GGA-PBEsol gives BaTiSe$_3$ (barium titanium selenide) in P4mm an atomic volume of 24.9 Å^3/atom.
r2SCANh predicts that Pb3Cl3I2Br in R3 has a computed VBM–CBM gap of 3.50 eV.
PET-MAD-S 1.6 (machine-learned potential) predicts that AgAlCu$_2$ in Ama2 has a bulk modulus B of 122 GPa.
r2SCAN+SOC predicts that Nb6PtSn in Pm-3 has a formation enthalpy of -0.31 eV atom⁻¹.
HSE06 predicts that MgNiPt$_2$ in Cmmm (+4.5% shear strain between [010] and [100]) has a net magnetic moment μ of 0.43 Bohr magnetons per atom.
GGA-PBEsol predicts that Ta2V2CN in P-3m1 has an elastic stiffness constant C$_{33}$ of 461.9 GPa, an elastic stiffness constant C$_{44}$ of 100.8 GPa, a directionally averaged bare plasma frequency of 4.018 eV, an unscreened plasma energy in the basal plane of 4.006 eV, a ħω_p,c of 4.042 eV and a mean ρ$_0$ × λ over crystal directions of 13.10 10⁻¹⁶ Ω m².
LDA predicts that CHfNV in Pmn2$_1$ (remark: doubtful: it includes the strain energy of another functional's geometry) has a formation enthalpy of -0.92 eV atom⁻¹.
RPA@r2SCAN gives PdPt in I4$_1$/amd a formation enthalpy of -0.04 eV atom⁻¹.
HSE06 predicts that AuBe$_2$ in Fd$\bar{3}$m (on the lattice of Be2Cu) has a computed VBM–CBM gap of 0.00 eV.
LDA gives C$_2$HfTa$_2$ in C2/m a computed VBM–CBM gap of 0.00 eV.
r2SCAN+D3(BJ) predicts that CsKAgF5 in Pmmm (remark: doubtful: it includes the strain energy of another functional's geometry) has a ΔH$_{mix}$ relative to Cs$_2$AgF$_5$ (P4/mmm) and K$_2$AgF$_5$ (P4/mmm) of 1.141 meV per atom.
HISS+SOC predicts that LiSrP in P4/nmm has a computed E$_g$ (direct) of 1.807 eV, a hole effective mass (harmonic mean over directions) of 0.387 mₑ, a polycrystalline shear modulus in the Voigt-Reuss-Hill approximation of 35.04 GPa, a modulus of elasticity (Hill average) of 84.80 GPa, an elastic stiffness constant C$_{11}$ of 104.9 GPa and an elastic stiffness constant C$_{12}$ of 19.82 GPa.
TASK gives Li$_2$PRbSe$_4$ in I$\bar{4}$2m a hole effective mass (harmonic mean over directions) of 1.938 mₑ.
PBE0 predicts that Mg3V2O8 in Cmce (+3.6% uniaxial strain along [001]) has a computed E$_g$ (direct) of 5.745 eV. Measurements on unstrained Mg3V2O8 (Cmce) find an optical gap of 3.85 eV (fundamental absorption boundary, optical absorption).
r²SCAN predicts that Eu$_2$FeH$_6$ in Fm$\bar{3}$m (+1% biaxial strain in the (001) plane) has a minimum optical phonon frequency ω$_{min}$ at the Γ point (imaginary modes negative) of 102.1 cm^-1.
LAK gives Hg$_3$SSe$_2$ in I$\bar{4}$m2 (remark: doubtful: it includes the strain energy of another functional's geometry) a formation enthalpy of -0.05 eV atom⁻¹.
PET-OMat-S (machine-learned potential) predicts that AlCaYZn in P4mm has an atomic volume of 24.3 Å^3/atom.
PET-MAD-S 1.6 (machine-learned potential) predicts that Cu$_2$RhTi in P4/mmm has a formation enthalpy of -0.35 eV atom⁻¹.
vdW-DF2 predicts that CdF$_4$In$_2$ in I4/mmm has a polycrystalline shear modulus in the Voigt-Reuss-Hill approximation of 12.72 GPa, a modulus of elasticity (Hill average) of 31.55 GPa, an elastic stiffness constant C$_{11}$ of 54.42 GPa, an elastic stiffness constant C$_{12}$ of 33.56 GPa and an elastic stiffness constant C$_{13}$ of 9.91 GPa.
rev-vdW-DF2 gives PtSSnTe$_3$ in P3m1 (-1% uniaxial strain along [11-20]) a mean density of states in a window of roughly ±0.2 eV centred on E$_F$ of 0.497 states/eV per atom, an energy relative to the unstrained structure of 0.461 meV per atom and a uniaxial stress σ (positive in tension) of -0.612 GPa.
HSE06 gives Cu$_3$Ge (copper germanide) in I4/mmm a mean density of states in a window of roughly ±0.2 eV centred on E$_F$ of 0.203 states/eV per atom and an avg. Fermi velocity v$_F$ of 9.977 10⁵ m/s.
HSE06 gives hexagonal lanthanum oxide in P$\bar{3}$m1 (+3.6% shear strain between [0001] and [11-20]) a computed VBM–CBM gap of 5.23 eV. When unstrained La2O3 (P-3m1) is measured, the band gap is 6.0 eV.
BEEF-vdW gives SrCaSb in I4/mmm (at 6 GPa) an atomic volume of 30.6 Å^3/atom.
LAK gives Ag$_3$Se$_4$Ta in P$\bar{4}$3m a computed E$_g$ (direct) of 2.402 eV.